Simulation summary

We ran r2SCAN meta-GGA on Al5Ga2P4Sb3 (R3m) (biaxially strained by +1.5% in the (11-20) plane) and found that its lattice constant a is 4.112 Å, its lattice constant c is 71.23 Å, its density is 3.689 g/cm³, its mean distance to the nearest neighbour is 2.458 Å, its shortest distance from Sb to its first shell of neighbours is 2.579 Å and its longest distance from Sb to its first shell of neighbours is 2.689 Å.

When SnSrN2 (I-42d) is calculated with DFT (PBEsol), the electron effective mass is 0.22 m_e.